| compound | method | remark | result |
|---|---|---|---|
| the reaction CH3NCH* → CH3N* + CH* on Si-terminated C54-TiSi2(111) | optB88-vdW//rev-vdW-DF2 | not checked against measurements | reaction energy at infinite separation of the adsorbed species -0.39 eV |
| gas-phase dissociation GeEt2Cl2 → GeEt2Cl + Cl | B2GP-PLYP-D3(BJ)//ωB97X-D3(BJ) | not checked against measurements | D_0 4.29 eV |